DFT results

## ZrWS4 (P2/m)
r²SCAN+D3(BJ) results
V/N: 20 Å³ per atom

## Cs2PuO2Br4 (C2/m)
SevenNet-0 (machine-learned potential) results
V/N: 35 Å³ per atom

## YCo (Cmcm)
WC results
V/N: 19 Å³ per atom

## NbNiGe (Pnma), under biaxial strain of -2% in the (001) plane
DFT (r2SCAN) results
V/N: 14 Å³ per atom